Q: What does GGA-PBEsol give for tetragonal V$_3$FeCo$_4$ (No. 139) (at p = 2.5 GPa) (remark: doubtful)?
A: The net spin moment is 0.00 μB/atom.

Task: estimate the rVV10 result for triclinic C$_8$H$_{28}$F$_6$N$_2$O$_4$V$_2$ (No. 2) (at p = 0.5 GPa).
Answer: net spin moment 0.04 μB/atom